## clean Mo(110) surface, reaction [C5HF6O2]* + MoO2Cl2 → Cl* + [C5HF6O2]MoO2Cl* at a full inhibitor layer of hexafluoroacetylacetone (enol) (bound by Hhfac → C5HO2F6* + ½ H2; 2.6 per nm²), surface cell area 1.54 nm²
optB88-vdW//r²SCAN+rVV10 results
remark: not checked against measurements
reaction energy before product desorption, relative to the separated reactants: 0.70 eV

## reaction Ni(dmap)2* → Ni(CH3N(CH3)CHCH(CH3)O)(dmap)* + H* on Si-terminated NiSi2(111), dmap: 1-dimethylamino-2-propoxide
rev-vdW-DF2 results
remark: this method puts whole depositions too far uphill
reaction energy for separately adsorbed reactants and products: -1.54 eV

## InGaZnO₄ (indium gallium zinc oxide) (#10), fluorine at an interstitial site (Fᵢ), Ga and Zn ordered in rows, charge -1, Cs symmetry, local vibrational mode: the 2nd highest of 3, mostly of atoms other than the defect's F
HSE06 at r²SCAN's lattice results
remark: its lab check passed, but had no case like this
harm. freq.: 741 1/cm

## amorphous Si₃N₄ surface terminated with 4.3 NH₂ and 4.3 NH per nm², etch step (*N)3Si(NH2) + H2O(g) → (*N)2Si(NH2)(OH) + *NH (H2O breaking the Si-N back bond), Si site with initial Si-N bond lengths of 1.73, 1.73, 1.79 and 1.79 Å, cleavage of the 1.79 Å bond, 1.16 nm² surface cell
r²SCAN+rVV10 results
remark: one patch of a glass that a learned potential made; one site of one small amorphous model; the surface is metastable, as it has a lower form
Si-O distance at the transition state (a bond that the reaction forms): 1.88 Å
N-H distance at the transition state (a bond that the reaction forms): 1.36 Å
oxygen–hydrogen separation in the transition state for the bond that breaks: 1.15 Å
silicon–nitrogen separation in the transition state for the bond that breaks: 2.17 Å
lower bound on the imaginary frequency of the transition state: 851 1/cm